First-principles data

Formula & Case & Functional & Remark & Energy to press the molecule through the layer, relative to the gas [eV] \\
\hline
H$_2$ on the (110) surface of molybdenum precovered with 8.9 chlorine atoms per nm² & simulation cell of 1.12 nm² in the surface plane & r²SCAN+rVV10//rev-vdW-DF2 & a rough estimate, and no saddle & 0.43 \\
SiH$_4$* on Co/Si-terminated CoSi(100) precovered with 8.5 Cl*/nm² & simulation cell of 1.17 nm² in the surface plane & RPBE//rev-vdW-DF2 & a rough estimate, and no saddle & 1.33 \\
adsorbed Al(CH$_3$)$_3$ on the aluminum-terminated (001) surface of θ-phase CuAl$_2$ precovered by 8.2 chlorine atoms per square nanometer & simulation cell of 1.46 nm² in the surface plane & r²SCAN+rVV10//rev-vdW-DF2 & a rough estimate, and no saddle; the path's top lies elsewhere & 0.15 \\
Si3H8 adsorbed on Si-terminated TaSi2(10-12) precovered with 9.2 Cl per nm² & 1.53 nm² cell & RPBE//rev-vdW-DF2 & may include a further rebuilding of the surface; the layer is metastable; a rough estimate, and no saddle; the path's top lies elsewhere & 3.53 \\
H2 adsorbed on Ru(0001) precovered with 2.9 tmm per nm² & 1.02 nm² cell, tmm: trimethylenemethane & RPBE//rev-vdW-DF2 & a rough estimate, and no saddle & 0.38 \\
SiH$_4$ adsorbed on the Ir(111) surface with 3.1 preadsorbed acetylacetonate ligands per nm² & 1.61 nm² cell, acac: acetylacetonate & rev-vdW-DF2 & the layer has a lower arrangement that the search missed; the search may have missed a lower arrangement of the layer; a rough estimate, and no saddle & 0.22 \\
SiH$_4$ on Cl-covered, Si-terminated TiSi$_2$(111) (C54 phase, Cl coverage 10.3 nm⁻²) & simulation cell of 1.36 nm² in the surface plane & r²SCAN+rVV10//rev-vdW-DF2 & the layer has a lower arrangement that the search missed; may include a further rebuilding of the surface; a rough estimate, and no saddle; the path's top lies elsewhere & 0.56 \\
Al(CH$_3$)$_3$ on Al/Ni-terminated NiAl(110) in the presence of preadsorbed CO (8.5 × 10¹⁴ cm⁻²) & simulation cell of 0.94 nm² in the surface plane & optB88-vdW//rev-vdW-DF2 & a rough estimate, and no saddle & 1.03 \\